DFT results

According to r2SCAN meta-GGA, V3C (space group No. 82) has an ωp,min over all directions of 1.91 eV, a largest principal plasma frequency of 2.21 eV, an rms Fermi velocity of 1.58 10⁵ m/s, a resistivity–MFP product of 20.7 10⁻¹⁶ Ω m², a product of bulk resistivity and mean free path along the most favourable axis of 17.7 10⁻¹⁶ Ω m² and a (ρλ)_max (worst axis) of 22.6 10⁻¹⁶ Ω m². According to r2SCAN meta-GGA, orthorhombic Ni2Si has an ωp,min over all directions of 4.16 eV, a largest principal plasma frequency of 4.50 eV, an rms Fermi velocity of 3.97 10⁵ m/s, a resistivity–MFP product of 11.6 10⁻¹⁶ Ω m², a product of bulk resistivity and mean free path along the most favourable axis of 10.5 10⁻¹⁶ Ω m² and a (ρλ)_max (worst axis) of 12.9 10⁻¹⁶ Ω m². At the r2SCAN meta-GGA level, YRhPtSi (space group No. 63) shows an ωp,min over all directions of 3.35 eV, a largest principal plasma frequency of 3.96 eV, an rms Fermi velocity of 5.65 10⁵ m/s, a resistivity–MFP product of 20.3 10⁻¹⁶ Ω m², a product of bulk resistivity and mean free path along the most favourable axis of 17.6 10⁻¹⁶ Ω m² and a (ρλ)_max (worst axis) of 27.8 10⁻¹⁶ Ω m². At the r2SCAN meta-GGA level, ScMnSb (space group No. 189) shows an ωp,min over all directions of 1.33 eV, a largest principal plasma frequency of 2.19 eV, an rms Fermi velocity of 2.27 10⁵ m/s, a resistivity–MFP product of 46.5 10⁻¹⁶ Ω m², a product of bulk resistivity and mean free path along the most favourable axis of 26.7 10⁻¹⁶ Ω m² and a (ρλ)_max (worst axis) of 73.7 10⁻¹⁶ Ω m². According to r2SCAN+rVV10, Pt5Bi4Te2 (space group No. 164) has an ωp,min over all directions of 3.43 eV, a largest principal plasma frequency of 5.12 eV, an rms Fermi velocity of 6.36 10⁵ m/s, a resistivity–MFP product of 15.4 10⁻¹⁶ Ω m², a product of bulk resistivity and mean free path along the most favourable axis of 12.7 10⁻¹⁶ Ω m² and a (ρλ)_max (worst axis) of 27.2 10⁻¹⁶ Ω m². At the r2SCAN meta-GGA level, Y2Pt3Si (space group No. 7) shows an ωp,min over all directions of 1.76 eV, a largest principal plasma frequency of 2.10 eV, an rms Fermi velocity of 2.85 10⁵ m/s, a resistivity–MFP product of 40.4 10⁻¹⁶ Ω m², a product of bulk resistivity and mean free path along the most favourable axis of 34.7 10⁻¹⁶ Ω m² and a (ρλ)_max (worst axis) of 45.7 10⁻¹⁶ Ω m². According to r2SCAN+rVV10, NbSiSe (space group No. 129) has an ωp,min over all directions of 1.78 eV, a largest principal plasma frequency of 4.49 eV, an rms Fermi velocity of 5.23 10⁵ m/s, a resistivity–MFP product of 18.2 10⁻¹⁶ Ω m², a product of bulk resistivity and mean free path along the most favourable axis of 13.1 10⁻¹⁶ Ω m² and a (ρλ)_max (worst axis) of 82.8 10⁻¹⁶ Ω m². At the r2SCAN meta-GGA level, Y2Bi (space group I4/mmm) shows an ωp,min over all directions of 2.06 eV, a largest principal plasma frequency of 3.10 eV, an rms Fermi velocity of 3.36 10⁵ m/s, a resistivity–MFP product of 22.9 10⁻¹⁶ Ω m², a product of bulk resistivity and mean free path along the most favourable axis of 19.3 10⁻¹⁶ Ω m² and a (ρλ)_max (worst axis) of 36.2 10⁻¹⁶ Ω m². At the r2SCAN meta-GGA level, La2AlGe2 (space group Amm2) shows an ωp,min over all directions of 1.84 eV, a largest principal plasma frequency of 2.77 eV, an rms Fermi velocity of 3.52 10⁵ m/s, a resistivity–MFP product of 35.5 10⁻¹⁶ Ω m², a product of bulk resistivity and mean free path along the most favourable axis of 26.1 10⁻¹⁶ Ω m² and a (ρλ)_max (worst axis) of 51.5 10⁻¹⁶ Ω m².